Simulation summary

monoclinic dithorium oxide phosphate [C2/m] (temperature: 1200) was studied in PET-MAD corrected by r2SCAN, by classical dynamics at 300 K, where its linear thermal expansion at 300 K in dynamics under a potential corrected by DFT equals -2.2 10⁻⁶/K.
Within HSEsol, Sr3BiO3Br3 [Pmm2] is found to have a volume of 24.0 Å³/atom.
rhombohedral PbTl2Te2 [R3m] was studied in r2SCAN+rVV10, where its shear modulus equals 14 GPa and its Young's modulus equals 36 GPa.
CeCuGa [Pnma] was studied in DFT (r2SCAN), where its density equals 7.58 g/cm³, its energy above competing phases equals -32 meV/atom, its cohesive energy equals 4.04 eV/atom and its states at Fermi level equals 1.04 per eV per atom.
Within DFT (PBE), rhombohedral TiZr4Ga2N3 [R3m] is found to have a density of 6.65 g/cm³, an energy above competing phases of 45 meV/atom, a cohesive energy of 6.37 eV/atom and a states at Fermi level of 0.49 per eV per atom.
orthorhombic InAg3Tl2Te4 [Pmn21] was studied in r2SCAN+rVV10, where its net magnetic moment equals 0.00 μB/atom.
rhombohedral Mn3OC2N4 [R-3m] was studied in DFT (r2SCAN), where its formation energy equals -0.61 eV/atom.
monoclinic HgC2H6 [P21/c] was studied in r2SCAN+D4, where its lattice energy equals 50.1 kJ/mol.
tetragonal Sr2TlI5 [I4/mcm] was studied in DFT (PBE), where its formation energy equals -1.42 eV/atom.
tetragonal CoLi2F6 [P42/mnm] was studied in a test of r2SCAN's magnetic order (no splitting calculated), where its mean altermagnetic splitting in HSE06 equals 0.000 eV.
tetragonal MnLi5N4 [I-42m] was studied in DFT (r2SCAN), where its net magnetic moment equals 0.00 μB/atom.
Within hybrid DFT (HSE06), tetragonal AuTl2LiF6 [I4/mmm] is found to have a net magnetic moment of 0.00 μB/atom.
NiHfN [P4/nmm] was studied in DFT (PBE), where its net magnetic moment equals 0.00 μB/atom.
Within r2SCAN+U, O3-TiNaO2 is found to have a largest atomic moment of 0.68 μB, a magnetisation of 0.00 T and a lead of parallel spins over the best other order of -18 meV per magnetic atom.
Within r2SCAN+U, Mn2O3 [Imm2] is found to have a formation energy of -1.93 eV/atom. In experiments on Mn2O3 (phase not stated), the formation enthalpy is -959.8 kJ/mol (298 K).
Within DFT (r2SCAN), orthorhombic tin(IV) oxide [Imm2] is found to have a formation energy of -1.73 eV/atom. Measurements on SnO2 (P42/mnm) find a formation enthalpy of -579 kJ/mol, or -2 eV/atom (298 K).
Within r2SCAN+U, orthorhombic Ni3La2Ba4O10 [Fmmm] is found to have a volume of 16.1 Å³/atom.
Within DFT (r2SCAN), monoclinic Mn7Cu4O16 [C2/m] is found to have a largest atomic moment of 2.89 μB, a magnetisation of 0.89 T and a lead of parallel spins over the best other order of 10 meV per magnetic atom.
rhombohedral ordered Hf0.75Zr0.25 [R3m] was studied in DFT (r2SCAN), where its shear modulus equals 48 GPa and its Young's modulus equals 126 GPa.
monoclinic Hg2NaO2Br [C2/c] was studied in hybrid DFT (HSE06), where its calculated least direct gap equals 3.66 eV.
triclinic SnLi2Cs2O4 [P-1] was studied in DFT (r2SCAN), where its density equals 4.72 g/cm³, its energy above competing phases equals 16 meV/atom and its cohesive energy equals 3.95 eV/atom.
cubic BaF2 [Fm-3m] was studied in DFT (r2SCAN), where its density equals 4.90 g/cm³, its energy above competing phases equals -847 meV/atom and its cohesive energy equals 5.43 eV/atom. Experiment gives BaF2 (Fm-3m) a density of 4.89 g/cm³ (fluorite, single crystal) and a cohesive energy of 367.4 kcal/mol, or 5.311 eV per atom.
Sr7La2O10 [R-3m] was studied in DFT (r2SCAN), where its net magnetic moment equals 0.00 μB/atom.
Ag2MnCl4 [P-42m] was studied in r2SCAN+U+rVV10, where its calculated band gap equals 2.61 eV.
K2CoMnO4 [C2221] was studied in DFT (r2SCAN), where its formation energy equals -1.69 eV/atom.
monoclinic Ag2KF7 [C2] was studied in DFT (r2SCAN), where its energy above competing phases equals 39 meV/atom.
orthorhombic Os4W [Cmcm] was studied in DFT (r2SCAN), where its volume equals 14.4 Å³/atom.
Within DFT (r2SCAN), tetragonal Fe3Ti3C [P4/nmm] is found to have a net magnetic moment of 0.56 μB/atom.
CsMn2P2 [I4/mmm] was studied in DFT (r2SCAN), where its density equals 4.14 g/cm³, its cohesive energy equals 3.46 eV/atom and its states at Fermi level equals 0.78 per eV per atom.
orthorhombic Ba2Se2O7 [Pmc21] was studied in r2SCANh, where its calculated band gap equals 5.14 eV.
Within PET-OMat, by classical dynamics at 300 K, orthorhombic Rh3VRb2As4 [Cmme] (temperature: 1200) is found to have a linear thermal expansion at 300 K in dynamics under a universal potential of 20.8 10⁻⁶/K.
Within DFT (PBE), hexagonal PtP [P63/mmc] is found to have a density of 11.67 g/cm³, an energy above competing phases of 313 meV/atom, a cohesive energy of 4.78 eV/atom and a states at Fermi level of 0.45 per eV per atom.